| crystal | space group | system | method | remark | result |
|---|---|---|---|---|---|
| Ti2GeSi3 | C2221 | (110) surface, 17.9 Å film | PBE | - | electronic DOS in a window of about ±0.2 eV centered on the Fermi energy 0.485 states/eV per atom |
| ScCu(010) surface | No. 63 | 9.9 Å film | PBE | - | electronic DOS in a window of about ±0.2 eV centered on the Fermi energy 0.908 states/eV per atom |
| Ni2LaGe2 | No. 139 | - | PBEsol | - | electronic DOS in a window of about ±0.2 eV centered on the Fermi energy 0.786 states/eV per atom |
| NbTaTiC3(010) surface | No. 44 | 4.4 Å film | r2SCAN | - | electronic DOS in a window of about ±0.2 eV centered on the Fermi energy 0.410 states/eV per atom |
| ordered FeTe0.5Se0.5(11-20) surface | No. 166 | 5.5 Å film | PBEsol | doubtful | electronic DOS in a window of about ±0.2 eV centered on the Fermi energy 1.419 states/eV per atom |
| eta-Sn4Au(001) surface | No. 68 | 9.8 Å film | PW91 | - | electronic DOS in a window of about ±0.2 eV centered on the Fermi energy 0.486 states/eV per atom |
| Ti2CoNiSi2 | Pmn21 | (100) surface, 5.5 Å film | PBE | - | electronic DOS in a window of about ±0.2 eV centered on the Fermi energy 1.024 states/eV per atom |
| ThCo2As2 | - | (100) film, about 8 Å thick (on the ordered crystal's own axes), with Ru for the outermost Co | LDA | - | electronic DOS in a window of about ±0.2 eV centered on the Fermi energy 0.690 states/eV per atom; electron spin polarization in an energy window around EF 6.19 %; highest spin magnetic moment among all atomic sites 0.154 Bohr magnetons |